crystal; space group; functional; remark; result
BaSrMgSi2O7; P21; r2SCAN; signs depend on the cell's orientation; "e14 coefficient -0.16 C/m2; e16 coefficient -0.06 C/m2; e21 coefficient -0.18 C/m2; e22 coefficient -0.17 C/m2; e23 coefficient -0.01 C/m2; e25 coefficient 0.05 C/m2"
ZnIn2Te3Se; P1; r2SCAN+rVV10 and r2SCAN; signs depend on the cell's orientation; "e21 coefficient 0.00 C/m2; e22 coefficient -0.03 C/m2; e23 coefficient 0.00 C/m2; e24 coefficient 0.08 C/m2; e25 coefficient -0.14 C/m2; e26 coefficient 0.00 C/m2"
Ga8O5(BO4)(BO3)3; Cm; r2SCAN; signs depend on the cell's orientation; "e11 coefficient 0.15 C/m2; e12 coefficient -0.07 C/m2; e13 coefficient 0.21 C/m2; e15 coefficient -0.14 C/m2; e24 coefficient 0.08 C/m2; e26 coefficient 0.00 C/m2"
VBO4; I-4; r2SCAN; signs depend on the cell's orientation; "e14 coefficient -0.14 C/m2; e15 coefficient 0.25 C/m2; e31 coefficient 0.12 C/m2; e36 coefficient -0.07 C/m2"
niobium dioxide fluoride; Cc; r2SCAN; signs depend on the cell's orientation; "e11 coefficient -3.44 C/m2; e12 coefficient 1.27 C/m2; e13 coefficient -0.78 C/m2; e15 coefficient -1.52 C/m2; e24 coefficient -0.27 C/m2; e26 coefficient 0.08 C/m2"
BiScO3; R3c; r2SCAN; signs depend on the cell's orientation; "e15 coefficient 2.83 C/m2; e22 coefficient 1.69 C/m2; e31 coefficient 3.26 C/m2; e33 coefficient 2.94 C/m2"
FeSi4P4; P1; r2SCAN; signs depend on the cell's orientation; "e21 coefficient 0.00 C/m2; e22 coefficient 0.16 C/m2; e23 coefficient 0.11 C/m2; e24 coefficient 0.02 C/m2; e25 coefficient 0.01 C/m2; e26 coefficient 0.02 C/m2"
Tl2HgSnSe4; I-42m; r2SCAN+rVV10 and r2SCAN; signs depend on the cell's orientation; "e14 coefficient 0.23 C/m2; e36 coefficient 0.25 C/m2"
ordered PbZr0.2Ti0.8O3; Cmm2; r2SCAN; signs depend on the cell's orientation; "e15 coefficient 3.80 C/m2; e24 coefficient 3.66 C/m2; e31 coefficient 1.29 C/m2; e32 coefficient 1.28 C/m2; e33 coefficient 3.05 C/m2"
Mg2SiSe4; I-42m; r2SCAN+rVV10 and r2SCAN; signs depend on the cell's orientation; "e14 coefficient 0.18 C/m2; e36 coefficient 0.30 C/m2"
BiCrAsO6; C2; r2SCAN+U and HSE06; signs depend on the cell's orientation; "e34 coefficient 1.34 C/m2; e36 coefficient 0.50 C/m2"
ZnGa2Se2S2; P1; r2SCAN; signs depend on the cell's orientation; "e11 coefficient 0.04 C/m2; e12 coefficient 0.01 C/m2; e13 coefficient 0.02 C/m2; e14 coefficient -0.07 C/m2; e15 coefficient 0.02 C/m2; e16 coefficient -0.01 C/m2"